Simulation summary

stibnite Sb2S3 [Pnma], Er on Sb's site, on the 4c site with 5 S neighbours at a mean 2.70 Å by r2SCAN+rVV10 => distance from the Er atom to its nearest neighbour, S (charge +2) 2.67 Å, displacement of the Er atom from the lattice site (charge +2) 0.87 Å, distance from the Er atom to its nearest neighbour, S (charge 0) 2.73 Å, displacement of the Er atom from the lattice site (charge 0) 0.41 Å, distance from the Er atom to its nearest neighbour, S (charge -2) 2.75 Å, displacement of the Er atom from the lattice site (charge -2) 0.40 Å